Calculated properties

At the GGA-PBEsol level, a single Ta adatom at a type-A step edge (square microfacet) of Pt(111) (remark: the same calculation in r2SCAN+rVV10 missed its lab check on barriers; the adatom is metastable, as it's lower once it enters or rearranges the surface) shows a hopping barrier on the upper terrace of 0.140 eV, a hopping barrier along the step's foot of 1.065 eV, a barrier for descending the step by a hop, from its upper edge of 1.423 eV, a Ehrlich-Schwoebel barrier by a hop (descent saddle less terrace saddle) of 1.106 eV, a barrier for descending the step by exchange, from its upper edge of 0.029 eV and a Ehrlich-Schwoebel barrier by exchange (descent saddle less terrace saddle) of -0.289 eV.
At the harmonic transition-state theory on RPBE//rev-vdW-DF2 level, the reaction Ru(dmbd)(CO)3* → Ru(dmbd)(CO)2* + CO* on Ru(0001) precovered with 7.5 CO per nm² (1.59 nm² cell, dmbd: 2,3-dimethylbutadiene) (remark: may be too fast, as any rise to the separated fragments isn't counted; the reactant is unbound in this method, so this means little) shows a log10 of the forward rate constant in s⁻¹ (200 °C) of 12.1, a log10 of the forward rate constant in s⁻¹ (300 °C) of 12.3 and a log10 of the forward rate constant in s⁻¹ (400 °C) of 12.4.
At the ωB97X-D3(BJ) level, the gas-phase ligand exchange Sc(Me-amd)Cp2 + AlCl3 → ScCp2Cl + Al(Me-amd)Cl2 (Me-amd: N,N'-dimethylacetamidinate) shows a Sc-N distance (reacting bond in the first reactant) of 2.18 Å, a Sc-N Mayer bond order (reacting bond in the first reactant) of 1.16, a Hirshfeld charge on the Sc in the first reactant of 0.42 e, a Al-Cl distance (reacting bond in the second reactant) of 2.07 Å, a Al-Cl Mayer bond order (reacting bond in the second reactant) of 1.27 and a Hirshfeld charge on the Al in the second reactant of 0.54 e.
According to r2SCAN molecular dynamics, the recoil ejection of HfF from the surface of hydroxylated monoclinic HfO2(-111), with 2.3 terminal OH and 2.3 bridging OH per nm², then modified (OH replaced by F: 3.1 per nm²) (kick along the outward normal to the group HfF as a whole with ligands that it shared with its neighbours, which has 6 Hf-O and 1 F-Hf bonds to the surface and whose Hf lies 2.01 Å below the highest atom, 1.31 nm² cell at 0 K, one trajectory after a recoil of 20.18 eV) (remark: may be off, as the trajectory didn't conserve energy well) has a gain in potential energy (at 135.95 fs) of 12.96 eV, a gain in potential energy (at 177.26 fs) of 13.72 eV, a gain in potential energy (at 242.12 fs) of 15.10 eV, a gain in potential energy (at 305.22 fs) of 13.78 eV and a gain in potential energy (at 385.5 fs) of 14.26 eV.
According to RPBE//r2SCAN+rVV10, the reaction O-WF5* + glycol → O-WF4(OCH2CH2OH)* + HF (co-reactant's ligand exchange; following O-H* + WF6 → O-WF5* + HF; the grafted W is bonded to one O of the surface) on α-cristobalite SiO2(101) with 4.9 single silanols per nm² (1.63 nm² cell) (remark: not checked against measurements) has an adsorption energy before reaction (negative if bound) of -0.43 eV, a reaction energy (from the separated reactants to the separated products) of 0.00 eV, a reaction energy (from the separated reactants to the separated products, at the best site found) of -0.08 eV, a reaction energy (from the separated reactants to the adsorbed products, before desorption) of -0.21 eV and a desorption energy of the gaseous product of 0.21 eV.
At the r2SCAN+rVV10 level, perovskite BaZrO3 with 2 Er for Zr and 1 O vacancy in 8 formula units (lowest arrangement found, stress-free, space group Pmm2) (remark: not checked against measurements; 4f levels left out) shows a share of O in the valence band edge of 0.89, a share of Er in the valence band edge of 0.09, a share of Er in the conduction band edge of 0.62, a share of O in the conduction band edge of 0.20 and a share of Ba in the conduction band edge of 0.15.
According to TASK, Ge on Hf's site near the interface of monoclinic HfO2(001) on amorphous SiO2 (0.5 Å into the monoclinic HfO2 from interface 2, at a site bonded to 7 O) (remark: one site in one model; a metastable level in HSE06; the same calculation in HSE06 missed its lab check) has a transition level above valence band of monoclinic HfO2 (0/-1) of 4.39 eV and a transition level above valence band of monoclinic HfO2 (-1/-2) of 3.64 eV.
At the transition-state theory on r2SCAN+rVV10 level, the reaction Ge-Se + H2 → Ge-H + H-Se of one molecule with one Ge-Se bond in GeSe in non-crystalline form (at one 2.52 Å bond picked as typical, with the attacked Ge bonded to 3 Se, and the leaving Se to 2 Ge at an angle of 109° to the bond) (remark: not checked against measurements; a learned potential made the glass; the attacked bond doesn't fully break; includes a lasting rearrangement of the glass; no tunnelling or back reaction) shows a log10 of the rate per bond in s⁻¹ (in equilibrium with the gas at 1 bar, 400 °C) of -5.2 and a log10 of the rate per bond in s⁻¹ (in equilibrium with the gas at 1 bar, 900 °C) of 0.2.
At the rev-vdW-DF2 level, the dissociation of AlI3* into AlI2* and I* on the Al-terminated Al3Ta(110) surface precovered with 17.2 Al atoms/nm² (1.4 nm² cell) (remark: this method missed its lab check on clean surfaces' barriers) shows an activation barrier from the adsorbed reactant of 0.03 eV, an energy of the transition state relative to the gas-phase reactant of -1.55 eV and an energy of the transition state less that on the clean surface, both relative to the gas of 0.78 eV.
According to harmonic transition-state theory on r2SCAN+rVV10//rev-vdW-DF2, CH2CHC* → CHCHC* + H* on the Al-terminated D0₂₃ ZrAl3(110) surface (remark: the same calculation in rev-vdW-DF2 missed its lab check on barriers) has a log10 of the forward rate constant in s⁻¹ (200 °C) of -0.6, a log10 of the forward rate constant in s⁻¹ (300 °C) of 1.8, a log10 of the forward rate constant in s⁻¹ (400 °C) of 3.4 and a log10 of the backward rate constant in s⁻¹ (300 °C, per site at unit coverages) of 0.9.
According to PBEsol (partly with r2SCAN force constants) + T-matrix and Boltzmann transport, the Er_Ga defect in ZnInGaO4 [R3m] (ordered model, neutral, 1e20 defects/cm³) (remark: the same calculation in r2SCAN missed its lab check; the real, disordered material conducts heat much less well) has a mean phonon-defect scattering rate from the force-constant change alone (2 THz) of 3.3 ns⁻¹.
According to r2SCAN+rVV10, the removal of one surface atom as H2O(g) on HBr-adsorbed MgO(100) (surface density 8.5 HBr nm⁻², no preadsorbed species) (1.41 nm² cell) (remark: not checked against measurements; a rebuilt layer, which a real surface needn't reach; an upper bound) has a removal energy (at the easiest site found, with any ligands taken from the surface) of 2.94 eV.